First-principles data

Compound	Case	Method	Remark	Relative energy with respect to the average oxygen site, charge +1 [eV]
H interstitial in 3:1:2 (In:Sn:Zn) amorphous In-Sn-Zn oxide	mean for O sites in In1Sn2 coordination	r2SCAN	a learned potential made the glass; not checked against measurements	0.04